First-principles data

According to r2SCAN meta-GGA, tetragonal Pt2 Rh1 Sn1 (space group P4/mmm) has an interband ε2 (3 eV) of 19 and an interband ε2 (5 eV) of 8.0.

According to r2SCAN+rVV10, rhombohedral Br6 In1 Li1 Sn2 (space group R3) has an energy above hull of 69 meV/atom, a cohesive energy of 2.94 eV/atom, a density of 4.30 g/cm³ and a formation energy with spin-orbit coupling of -0.922 eV/atom.

At the r2SCAN+U level, SrNiF5 (space group C2/c) shows a density of 3.77 g/cm³.

According to r2SCAN+rVV10, monoclinic ordered VTe1.5Se0.5 (space group Pm) has a net magnetic moment of 0.00 μB/atom.

According to r2SCAN meta-GGA, Ti2Co2Ir2ZnGa (space group P-4m2) has a log moment slope with log volume of 1.74 and a hydrostatic bulk modulus of 204 GPa.

At the r2SCAN meta-GGA level, Pt2HfSn (space group Cmcm) shows a volume of 18.8 Å³/atom.

According to r2SCAN meta-GGA, orthorhombic Cl2 O2 U1 (space group Pnma) has an elastic constant (C44) of 20.3 GPa, an elastic constant (C55) of 21.5 GPa and an elastic constant (C66) of 11.1 GPa.

According to r2SCAN+rVV10, C16H10ClNO2 (space group P-1) has a hole mass (at 21° from [1−11]) of 12 m_e, a hole mass (at 14° from [110]) of 22 m_e and a hole mass (at 5° from [1−1−1]) of 29 m_e.

According to r2SCAN meta-GGA, monoclinic Ag1 Ca8 Ir2 (space group Cm) has an electrons per atom (filled shells, Ir 5d) of 8.9, a band centre from the Fermi level (filled shells, Ir 5d) of -1.95 eV, an electrons per atom (filled shells, Ag 4d) of 9.9 and a band centre from the Fermi level (filled shells, Ag 4d) of -4.78 eV.

According to r2SCAN+rVV10, monoclinic Cs1 Hf1 K1 S3 (space group C2/c) has an electron density of states mass of 2.8 m_e, an effective density of conduction states at 300 K of 1.2e+20 per cm³, a distance to the next conduction band of 0.44 eV, a hole mass of 1.6 m_e, a hole density of states mass of 3.3 m_e and an effective density of valence states at 300 K of 1.5e+20 per cm³.

According to r2SCAN+rVV10, orthorhombic Ag1 Te1 Y2 (space group Cmcm) has an electrons per atom (filled shells, Te 5p) of 4.5 and a band centre from the Fermi level (filled shells, Te 5p) of -4.15 eV.

At the r2SCAN meta-GGA level, hexagonal Mg2 Ni3 Sn1 (space group P6_3/mmc) shows a field gradient Vzz (Mg) of -0.78 ×10²¹ V/m², a field gradient's asymmetry (Mg) of 0.00, a quadrupole coupling size (Mg) of 3.77 MHz, a highest NQR line (Mg) of 1.13 MHz, a field gradient Vzz (Ni) of -1.71 ×10²¹ V/m² and a field gradient's asymmetry (Ni) of 0.51.